[LDA] (100)-oriented monoclinic In2Au3Pd surface (C2/m), thickness t = 17.8 Å: D(E) averaged from about 0.2 eV below to about 0.2 eV above E_F = 0.318 states/eV per atom